Formula	Symmetry	Method	Result
ZrOsP (zirconium osmium phosphide)	Pnma	r2SCAN	share of sunlight that a flat surface absorbs 50 %; plasmonic quality −ε1/ε2 at 450 nm 0.00; reflectance at 450 nm 49 %; contrast of the reflectance between polarisations at 450 nm 2 points
S-phase MgCuAl$_{2}$	-	r2SCAN	share of sunlight that a flat surface absorbs 31 %; plasmonic quality −ε1/ε2 at 250 nm 1.97; reflectance at 250 nm 74 %; transmittance of daylight through a film 10 nm thick 13 %; contrast of the reflectance between polarisations at 250 nm 6 points; ratio of the second-greatest to the greatest of the three principal plasma energies 0.98
Ga-Al compound Ga$_{3}$Al$_{5}$	Cmmm	r2SCAN	share of sunlight that a flat surface absorbs 8 %; plasmonic quality −ε1/ε2 at 633 nm 2.64; reflectance at 633 nm 92 %; transmittance of daylight through a film 10 nm thick 7 %; contrast of the reflectance between polarisations at 633 nm 4 points; ratio of the second-greatest to the greatest of the three principal plasma energies 0.98
Y$_{2}$PtAs$_{2}$ (yttrium platinum arsenide)	P6$_{3}$mc	r2SCAN	share of sunlight that a flat surface absorbs 57 %; plasmonic quality −ε1/ε2 at 633 nm 0.00; reflectance at 633 nm 47 %; transmittance of daylight through a film 10 nm thick 37 %
Th2AsN2	P-3m1	r²SCAN+rVV10	share of sunlight that a flat surface absorbs 70 %; plasmonic quality −ε1/ε2 at 633 nm 0.00; reflectance at 633 nm 25 %
YCr$_{2}$Si$_{2}$C	P4/mmm	r2SCAN	share of sunlight that a flat surface absorbs 48 %; plasmonic quality −ε1/ε2 at 532 nm 0.00; reflectance at 532 nm 48 %; transmittance of daylight through a film 10 nm thick 26 %; contrast of the reflectance between polarisations at 532 nm 2 points
AcTe$_{3}$ (actinium telluride)	Cmcm	r²SCAN+rVV10	share of sunlight that a flat surface absorbs 42 %; plasmonic quality −ε1/ε2 at 633 nm 1.59; reflectance at 633 nm 66 %
ScGa3Al2	P4/mmm	r2SCAN	share of sunlight that a flat surface absorbs 25 %; plasmonic quality −ε1/ε2 at 633 nm 0.55; reflectance at 633 nm 74 %; transmittance of daylight through a film 10 nm thick 10 %; contrast of the reflectance between polarisations at 633 nm 1 points; ratio of the second-greatest to the greatest of the three principal plasma energies 1
Ba-Pt compound BaPt$_{2}$	P6/mmm	r2SCAN	share of sunlight that a flat surface absorbs 54 %; plasmonic quality −ε1/ε2 at 633 nm 0.00; reflectance at 633 nm 48 %; transmittance of daylight through a film 10 nm thick 24 %
Ba-Pd compound Ba$_{8}$Pd$_{3}$	R$\bar{3}$	r2SCAN	share of sunlight that a flat surface absorbs 50 %; transmittance of daylight through a film 200 nm thick 0.0 %; reflectance at 633 nm 45 %; plasmonic quality −ε1/ε2 at 633 nm 0.18; contrast of the reflectance between polarisations at 633 nm 5 points
Ca-Pd-In compound CaPdIn$_{4}$	Cmcm	r2SCAN	share of sunlight that a flat surface absorbs 29 %; plasmonic quality −ε1/ε2 at 633 nm 0.67; reflectance at 633 nm 71 %; transmittance of daylight through a film 10 nm thick 21 %
Ba-Mg-Al compound Ba$_{2}$MgAl$_{3}$	R$\bar{3}$m	r2SCAN	share of sunlight that a flat surface absorbs 38 %; plasmonic quality −ε1/ε2 at 555 nm 0.32; reflectance at 555 nm 59 %; transmittance of daylight through a film 10 nm thick 25 %; contrast of the reflectance between polarisations at 555 nm 1 points; ratio of the second-greatest to the greatest of the three principal plasma energies 1
Pd-Ga-Al compound PdGa$_{2}$Al$_{3}$	I4cm	r2SCAN	share of sunlight that a flat surface absorbs 32 %; plasmonic quality −ε1/ε2 at 300 nm 1.09; reflectance at 300 nm 69 %; transmittance of daylight through a film 10 nm thick 10 %; contrast of the reflectance between polarisations at 300 nm 7 points; ratio of the second-greatest to the greatest of the three principal plasma energies 0.56
Hg$_{2}$O (mercurous oxide)	P$\bar{3}$m1	r²SCAN+rVV10	share of sunlight that a flat surface absorbs 54 %; plasmonic quality −ε1/ε2 at 633 nm 0.00; reflectance at 633 nm 40 %; transmittance of daylight through a film 10 nm thick 32 %; contrast of the reflectance between polarisations at 633 nm 3 points; ratio of the second-greatest to the greatest of the three principal plasma energies 1
PtSbS	Pmn2$_{1}$	r2SCAN	share of sunlight that a flat surface absorbs 54 %; transmittance of daylight through a film 200 nm thick 0.0 %
ThBi3Te	P4/nmm	r2SCAN	share of sunlight that a flat surface absorbs 38 %; plasmonic quality −ε1/ε2 at 633 nm 0.23; reflectance at 633 nm 63 %; contrast of the reflectance between polarisations at 633 nm 18 points